Formula	Symmetry	Functional	Remark	Result
intermetallic Au₅Pd	P4/mmm, No. 123	DFT-r2SCAN	-	density 17.68 g/cm³; mean distance to the nearest neighbour 2.857 Å; lattice constant a 2.925 Å; lattice constant c 11.98 Å; mean distance from the Pd site to its 12 nearest neighbours 2.846 Å
intermetallic Sr₄ZnCdBi₄	Cm, No. 8	SevenNet-l3i5+D3(BJ) (machine-learned potential)	doubtful: it relaxed to a cell whose proportions differ from the given one's by over 8%	transverse speed of sound in a polycrystal 1.352 km/s; elastic Debye temperature 140.6 K